First-principles data

rev-vdW-DF2 predicts that the dissociation of adsorbed AlF2I into adsorbed AlFI and F on the Al/Ni-terminated NiAl(110) surface (remark: this method missed its lab check; a bond is so stretched that an adsorbate may be little more than its pieces; the top lies below the separated reactants or products) has an activation barrier relative to the adsorbed reactant of 0.78 eV.

HSE06 on r²SCAN geometries (VASP) predicts that Fe interstitial at the (111) ISF in Ge (Fd-3m, cubic) (charge state 0) (remark: not checked against measurements) has a segregation energy for the most stable site in the planar fault, with negative values meaning binding of -0.036 eV.

optB88-vdW//rev-vdW-DF2 gives CH3NCCH2 on Si-terminated RhSi(011) (MnP prototype, axes b < a < c) (remark: the same calculation in rev-vdW-DF2 missed its lab check on binding energies) a ΔG_ads (harmonic approximation, 200 °C, 10 Pa) of -0.71 eV, a ΔG_ads (harmonic approximation, 300 °C, 10 Pa) of -0.41 eV and a ΔG_ads (harmonic approximation, 400 °C, 10 Pa) of -0.12 eV.

LAK on r²SCAN geometries gives a Ga atom (neighbours O at 1.82, 1.87 and 1.89 Å; nearest metal Ga at 2.97 Å; 1.66 Å from the defect) with the most spin in its sphere at an O vacancy (charge +1; the missing O was bonded to 3 Ga and 1 Zn; nearest metals Ga at 1.7 Å, Ga at 2.0 Å, Ga at 2.4 Å, Zn at 2.6 Å and Ga at 3.6 Å) in amorphous 1:4:1 indium-gallium-zinc oxide (remark: not checked against measurements; a learned potential made the glass; the isotropic part lacks core polarization; this form is never the stable one in HSE06) a ⁶⁹Ga Fermi-contact hyperfine constant of 1805 MHz, a ⁶⁹Ga hyperfine tensor eigenvalue closest to zero of 1732 MHz, an intermediate-magnitude principal value of the ⁶⁹Ga hyperfine tensor of 1737 MHz and a ⁶⁹Ga hyperfine coupling Azz (largest-magnitude principal value) of 1946 MHz.

DFT-HSE06 predicts that wurtzite AlN with Ca on 16.7% of the cation sites and Hf on 16.7% of the cation sites (stress-free, one quasi-random Al32Ca8Hf8N48 cell, single domain) (remark: not checked against measurements) has an e33 of 1.58 C/m², an e31 of -0.79 C/m², an e15 of -0.31 C/m² and an e31,f of -1.60 C/m².

r²SCAN ΔSCF on r²SCAN+rVV10 geometries predicts that a Ru atom (in C5H5Ru; bonded to 5 C, and to 4 W of the surface) of the adsorbed product of the step RuCp2 → Ru(C5H5)* + C5H5* on bare W(110) slab (surface coverage 0.88 nm⁻²) (remark: not checked against measurements; the product may have lower forms; less sure for a transition metal in a compound) has a core-level Ru 3d5/2 binding-energy shift (relative to Ru bonded to 10 C in gaseous RuCp2, after adding the adsorbate-free surface's work function) of -1.23 eV, an initial-state part of the Ru 3d5/2 shift (relative to Ru bonded to 10 C in gaseous RuCp2, after adding the adsorbate-free surface's work function) of 1.82 eV and a final-state (screening) part of the Ru 3d5/2 shift (relative to Ru bonded to 10 C in gaseous RuCp2, after adding the adsorbate-free surface's work function) of -3.05 eV.

HSE06-D3//r²SCAN+rVV10 gives thiophene adsorbed on bare monoclinic HfO2(-111) (molecular adsorption, coverage 0.76 nm⁻²) (remark: not checked against measurements) an electronic adsorption energy ΔE_ads, exothermic negative of -1.18 eV.

DFT-r2SCAN gives a Zn atom (bonded to 4 O; to 5 O without the defect; 3.72 Å from the defect) at an O vacancy holding one H (charge +1; as H on metal; the missing O was bonded to 1 In, 1 Ga and 1 Zn; nearest metals Zn at 1.7 Å, In at 2.1 Å, Ga at 2.5 Å, Ga at 3.0 Å and Zn at 3.6 Å) in amorphous 2:1:1 indium-gallium-zinc oxide (remark: not checked against measurements; a learned potential made the glass; includes a lasting rearrangement of the glass; without the cell's charged background, about 0.2 eV higher per unit of positive charge; with the core hole its sign may differ) an initial-state chemical shift of the Zn 1s binding energy from its mean in the defect-free film of 0.00 eV and an initial-state ΔBE(Zn 1s) vs. the same atom without the defect of -0.02 eV.